MgSc2Ni (P4/mmm, No. 123) / MGGAC / N(E) within ~0.2 eV of EF: 0.662 states/eV per atom / ⟨vF⟩: 3.930 10⁵ m/s
D019 Ti3In (P63/mmc, No. 194), Al at the In position (AlIn), 1 in 6 / r²SCAN (remark: doubtful: the average over energy may be far from the value at the Fermi level itself, and can even change the other way) / N(E) within ~0.4 eV of EF: 1.094 states/eV per atom
ZrCoNi6 (P4/mmm, No. 123) / LDA / N(E) within ~0.4 eV of EF: 1.107 states/eV per atom / spin polarisation near the Fermi level: -51.66 % / largest local magnetic moment (spin contribution): 1.756 Bohr magnetons / magnetocrystalline anisotropy per atom (positive favours an easy axis over an easy plane): -0.060 meV/atom / magnetocrystalline anisotropy energy per unit volume (positive values favor an easy axis): -0.865 MJ/m³ / orbital magnetic moment μL of the most magnetic species: 0.134 Bohr magnetons
FePt2Au(11-20) (R-3m, No. 166), 5.5 Å film / PBEsol+DMFT / largest screened d-shell local moment in the paramagnetic phase: 2.969 Bohr magnetons / instantaneous d-shell moment (maximum over sites): 3.088 Bohr magnetons
MnTiF6 (Fm-3m, No. 225), O at the F position (OF), 1 in 24 / BEEF-vdW / total spin moment ms of the cell: 19 Bohr magnetons / largest local magnetic moment (spin contribution): 4.577 Bohr magnetons
Sr3Al2Ge4(110) (C2/m, No. 12), 7.9 Å film / HSE06 / computed energy band gap: 0.2 eV
NaCdAs(110) (F-43m, No. 216), 9.2 Å film / HSE06 / IP: 3.9 eV
CuIn2Sn2 (C2/c) / vdW-DF3-opt2 / N(E) within ~0.2 eV of EF: 0.408 states/eV per atom
PdNiSn, film, in (010) orientation,, about 9 Å thick (on the ordered crystal's own axes), with Ag for the outermost Pd / PBEsol / average nearest-neighbor distance ⟨dNN⟩: 2.575 angstrom / out-of-plane distance between the outermost atoms: 7.907 angstrom / nearest-neighbor distance between a substituted site and the rest of the film: 2.720 angstrom
MgCoGe (P4/nmm, No. 129) / SCAN+rVV10 / N(E) within ~0.2 eV of EF: 0.429 states/eV per atom
IrIn3(110) (Pnma, No. 62), 11.1 Å film / HSE06 (remark: doubtful: it includes the strain energy of another functional's geometry) / surface energy: 0.9 J m⁻²
CaIrGa3(100) (I4mm, No. 107), 6.3 Å film / r2SCAN+SOC (remark: doubtful: the cell's symmetry or starting geometry may have kept it from a lower structure) / work function φ: 4.0 eV